* BaZn2Ni in R-3m, No. 166: LDA DOS near EF (about ±0.2 eV) 0.654 states/eV per atom, avg. Fermi velocity vF 4.629 10⁵ m/s
* Sr2TiRuO6 in I4/m, No. 87, 10 GPa: GGA-PBEsol DOS near EF (about ±0.2 eV) 0.311 states/eV per atom, spin polarisation near the Fermi level -30.52 %, largest single-site spin moment (m_max) 1.069 Bohr magnetons
* Ba2CdBiAs in Cmc21, No. 36: GGA-PBEsol Hill-averaged shear modulus GH 19.20 GPa, E_VRH 48.73 GPa, highest zone-center phonon frequency of the computed cell 150.6 1/cm, energy of mixing ΔE_mix (reference states: Ba2CdBi2 and Ba2CdAs2, both in space group Cmc21) -1.229 meV/atom, Poisson's ratio from the Hill-averaged bulk and shear moduli 0.269, longitudinal sound velocity vl (polycrystalline) 3.078 km s⁻¹
* La2GaAl2Ge in P-6m2, +1% biaxial strain in the (0001) plane: mBEEF atomic volume 24 Å³ per atom
* BaMgAu in P4/nmm, No. 129: GGA-PBEsol electrical resistivity at 300 K 33 micro-ohm cm
* Sn3NO4F3 in R3: HSE calculated minimum direct energy gap 2.764 eV, hole effective mass (harmonic mean over directions) 3.084 m_e
* HfTa2Ru3 in P4/mmm: GGA-PBEsol E_form -0.4 eV atom⁻¹
* Zr3Se4Te2 in P-3m1, No. 164: rVV10 DOS near EF (about ±0.2 eV) 0.232 states/eV per atom, Hill-averaged shear modulus GH 19.64 GPa, E_VRH 48.95 GPa, second-order elastic constant C11 86.23 GPa, second-order elastic constant C12 20.11 GPa, second-order elastic constant C13 13.25 GPa
* SrCaMgPBi in Cmc21, No. 36: r²SCAN E_form -1.1 eV atom⁻¹
* ZrMo5Ge2 in P-4m2, No. 115: MS-B86bl DOS near EF (about ±0.2 eV) 0.472 states/eV per atom
* K5AuBi2 in R-3m, No. 166: MACE-MPA-0+D3(BJ) (machine-learned potential) (remark: without LO-TO splitting) highest phonon wavenumber at q = 0 (without LO–TO splitting) 148 1/cm
* NiCrF6 in R-3, No. 148, lattice fixed to that of NiMoF6: MGGAC total magnetic moment per atom 0.0 μB per atom